First-principles data

HSE06@PBE predicts that the (100) surface plane of hafnium(IV) oxide (HfO2) [P42/nmc] (d_slab = 9.0 Å) has an EA of 1.5 eV. As measured, HfO2 (phase not stated) has an electron affinity of 2.5 eV.

PBEsol gives an aluminum-for-silicon substitution (site 1 of 4) in ordered Hf0.25Ti0.75Si [Pm] (6.25% Al substitution) a DOS near E_F (about ±0.4 eV) of 0.403 states/eV per atom.

PBE gives the (110) surface of LaSO [Cmce] (8.1 Å film) an EA of 1.9 eV.

HSE06@PBE gives ordered WSe1.5S0.5 [Cm] a calculated E_g^dir of 1.876 eV.